Crystal	Symmetry	System	Theory	Remark	Result
Si2GeO6	C222	biaxially strained by +1% in the (001) plane	DFT (PBE)	-	energy relative to the unstrained cell 0.941 meV/atom; mean in-plane stress, positive in tension 1.167 GPa
HfZr2SiO8	P-4m2	-	MACE-MPA-0 (machine-learned potential)	without LO-TO splitting	highest zone-center phonon 704 cm-1